DFT results

Q: What does r2SCAN+rVV10 give for the removal of one surface atom as RuOF4(g) on F adsorbed at 11.9 nm⁻² on Ru(0001) bearing a 0.25 ML (2×2) adlayer of hcp-site O (1.01 nm² cell) (remark: not checked against measurements; a rebuilt layer, which a real surface needn't reach; an upper bound)?
A: The ΔE_rem (minimum over sites found, any ligands supplied by the surface) is 3.18 eV.